DFT results

Within PBEsol, a neutral tantalum monovacancy (V_Ta) in ZrTaB₄ in P6/mmm, No. 191 (24-atom cell) is found to have a near-Fermi-level density of states (DOS, window half-width ≈ 0.4 eV) of 0.130 states/eV per atom.
Within r2SCAN, Mn₂CoNi in Pmmm, No. 47 is found to have a near-Fermi-level density of states (DOS, window half-width ≈ 0.4 eV) of 1.385 states/eV per atom.
Within SCAN, a neutral zirconium monovacancy (V_Zr) (site 2 of 2) in Zr₃TaC₄ in R3̄m, No. 166 (32-atom cell) is found to have a near-Fermi-level density of states (DOS, window half-width ≈ 0.4 eV) of 0.269 states/eV per atom.
Within PBE, a neutral tungsten monovacancy (V_W) (next to 2 Ge and 8 Si) in W₃Ge₂Si₄ in Fmm2, No. 42 (27-atom cell) is found to have a near-Fermi-level density of states (DOS, window half-width ≈ 0.4 eV) of 0.197 states/eV per atom.